DFT results

Task: estimate the r2SCAN+D3(BJ) result for the Hf5C4N (100) surface in C2/m, #12 (slab thickness = 9.4 Å) (remark: doubtful: it includes the strain energy of another functional's geometry).
Answer: surface energy 4.61 J/m²

Q: What does PBEsol give for the HfNiAl (10-10) surface in P-62m, #189 (slab thickness = 5.9 Å)?
A: The surface energy is 2.46 J/m².

Task: estimate the PBEsol result for the Fe2Co2PtNi (10-10) surface in P-3m1, #164 (slab thickness = 7.0 Å) (remark: doubtful: the cells may differ in a second way, such as a distortion that only some of them made, so their differences needn't come from the stated change).
Answer: surface energy 2.25 J/m²

Q: What does LDA give for the Sc3Pt2 (10-10) surface in P-3m1, #164 (slab thickness = 3.9 Å) (remark: doubtful: it includes the strain energy of another functional's geometry)?
A: The surface energy is 1.97 J/m².

Task: estimate the r2SCAN+rVV10 result for the (110) surface of V3CoNi2 in P4/mmm (3.5 Å film).
Answer: surface energy 3.12 J/m²

Task: estimate the HSE06 result for the WRh2 (001) surface in I4_1/amd, #141 (slab thickness = 5.7 Å) (remark: doubtful: it includes the strain energy of another functional's geometry).
Answer: surface energy 3.69 J/m²

Q: What does HISS give for the TiRh (010) surface in Cmcm, #63 (slab thickness = 9.3 Å) (remark: doubtful: it includes the strain energy of another functional's geometry)?
A: The surface energy is 2.04 J/m².

Task: estimate the r²SCAN result for the (110) surface of Nb2Co2GaSb in I-42d (6.1 Å film).
Answer: surface energy 2.31 J/m²

Task: estimate the HSE06 result for the (110) surface of HfZrAuAg in P4mm (12.2 Å film) (remark: doubtful: it includes the strain energy of another functional's geometry).
Answer: surface energy 1.63 J/m²

Q: What does r²SCAN give for the NiCuSb2 (11-20) surface in P-3m1, #164 (slab thickness = 6.1 Å)?
A: The surface energy is 0.93 J/m².

Task: estimate the SevenNet-0 (machine-learned potential) result for the Ba2Sr3Pd (010) surface in Immm, #71 (slab thickness = 11.9 Å).
Answer: surface energy 0.14 J/m²

Task: estimate the HSEsol result for the NbW3Mo6 (010) surface in P2_1/m, #11 (slab thickness = 8.9 Å) (remark: doubtful: it includes the strain energy of another functional's geometry).
Answer: surface energy 3.58 J/m²